First-principles data

- Tl3VO4 [Imm2]: r²SCAN shifted to the HSE06 gap RI at 589 nm (along a) 2.43, index of refraction along b at a wavelength of 589 nm 2.43, refractive index along the c axis at 589 nm 2.33
- C20H16 [P-1]: r²SCAN+rVV10 shifted to the HSE06 gap 589 nm refractive index along an indicatrix axis inclined at 27° to a 1.80, n(589 nm) at 42° from the b axis 1.89, n at 589 nm along the indicatrix axis 27° from the crystallographic c axis 2.18
- NaSmTiO4 [P4/nmm]: r²SCAN shifted to the HSE06 gap n⊥c (λ = 589 nm) 2.01, refractive index along the c axis at 589 nm 2.08
- C10H16O5 [P1]: r²SCAN+rVV10 shifted to the HSE06 gap 589 nm refractive index along an indicatrix axis inclined at 33° to a 1.56, n at 589 nm along the indicatrix axis 42° from the crystallographic c axis 1.58, n at 589 nm along the indicatrix axis 49° from the crystallographic c axis 1.60
- RaH2 [P63/mmc]: r²SCAN shifted to the HSE06 gap + SOC n⊥c (λ = 589 nm) 2.16, refractive index along the c axis at 589 nm 2.12
- Gd(SH)2Br [P21/m]: r²SCAN+rVV10 shifted to the HSE06 gap 589 nm refractive index along an indicatrix axis inclined at 36° to a 2.14, n at 589 nm along the indicatrix axis 23° from the crystallographic c axis 2.20, index of refraction along b at a wavelength of 589 nm 2.21
- CsAgBaCl4 [P21/m]: r²SCAN+rVV10 shifted to the HSE06 gap index of refraction along b at a wavelength of 589 nm 1.73, 589 nm refractive index along an indicatrix axis inclined at 51° to a 1.76, n at 589 nm along the indicatrix axis 31° from the crystallographic c axis 1.78
- SrRuOsO6 [P312]: r²SCAN shifted to the HSE06 gap n⊥c (λ = 589 nm) 4.75, refractive index along the c axis at 589 nm 2.22
- Sr2Fe(PO4)3 [C2/c]: r²SCAN+U shifted to the HSE06 gap 589 nm refractive index along an indicatrix axis inclined at 4° to a 1.94, n (λ = 589 nm, E nearly ⊥ ab) 2.90, index of refraction along b at a wavelength of 589 nm 3.81
- Cs5OsO6 [C2/m]: r²SCAN shifted to the HSE06 gap index of refraction at 589 nm for light polarized almost perpendicular to the ac-plane 2.00, 589 nm refractive index along an indicatrix axis inclined at 10° to a 2.16, n (λ = 589 nm, E nearly ⊥ ab) 2.27
- Pa2N2S [P-3m1]: r²SCAN shifted to the HSE06 gap n⊥c (λ = 589 nm) 2.93, refractive index along the c axis at 589 nm 2.49
- Na3NO4 [Pbca]: r²SCAN shifted to the HSE06 gap RI at 589 nm (along a) 1.54, index of refraction along b at a wavelength of 589 nm 1.55, refractive index along the c axis at 589 nm 1.54
- SrAc2H8 [Immm]: r²SCAN shifted to the HSE06 gap RI at 589 nm (along a) 2.38, index of refraction along b at a wavelength of 589 nm 2.34, refractive index along the c axis at 589 nm 2.33
- SrTiTeO6 [P312]: r²SCAN shifted to the HSE06 gap n⊥c (λ = 589 nm) 1.99, refractive index along the c axis at 589 nm 1.86
- C17H19MnO2 [P-1]: r²SCAN+rVV10 shifted to the HSE06 gap n at 589 nm along the indicatrix axis 43° from the crystallographic c axis 1.78, 589 nm refractive index along an indicatrix axis inclined at 21° to a 1.81, n(589 nm) at 11° from the b axis 1.87
- CsAs4F13 [I-4]: r²SCAN shifted to the HSE06 gap n⊥c (λ = 589 nm) 1.55, refractive index along the c axis at 589 nm 1.58